Calculated properties

r2SCAN+rVV10 predicts that trigonal Pb5Bi2S8(0001) surface (#164) has a surface energy γ of 0.14 J/m².
GGA-PBEsol gives orthorhombic Hf3Co (#63) a volume of 18.5 A^3/atom.
a search for surface states (r2SCAN) predicts that wurtzite-derived cadmium germanium nitride (remark: may differ on a face or cut of like energy) has a calculated energy depth to which empty surface states extend into the bandgap of 0.00 eV, a calculated energy by which filled surface states extend into the bandgap of 0.59 eV and a calculated part of the energy gap E_g taken up by surface states of 0.59 eV.
r²SCAN gives cubic Co24Ni5 (#217) a formation energy of 0.06 eV per atom.